CoZrSi (Pnma)
functional: optPBE-vdW
density of states N(E) averaged over approximately EF ± 0.4 eV: 0.744 states/eV per atom

Al₃In₄N₂As₅ (R3m)
functional: r²SCAN
density of states N(E) averaged over approximately EF ± 0.4 eV: 0.079 states/eV per atom